Compound	Space group	System	Method	Remark	Result
CaTi2O4	Cmcm	-	GGA-PBE	-	ΔHf -2.94 eV/atom
HgAuSBr	P21/m	-	r2SCAN meta-GGA	-	ΔHf -0.28 eV/atom
BaSrI₄	P4/mmm	-	r2SCAN+rVV10	-	computed band gap 3.39 eV
NaSi₂BO₆	P4̄	-	r2SCAN meta-GGA	-	total magnetic moment per atom 0.00 Bohr magnetons per atom
U₁₁C₄S₄	C2/m	species: H2O, start: crystal	r2SCAN meta-GGA	the crystal is unstable	energy release (−ΔE) on reactive uptake of H₂O 4.84 eV per molecule
BiOsO₄	C2/c	-	r2SCAN meta-GGA	-	density ρ 10.13 g/cm^3; ΔE vs. competing phases -23 meV per atom; crystal binding energy relative to isolated atoms 4.87 eV/atom
SrCaAg₂As₂	P3̄m1	-	HSE06 hybrid DFT	-	volume per atom 23.8 Å³/atom
LuBiSe₃	C2/m	-	HSE06 hybrid DFT	-	computed band gap 1.85 eV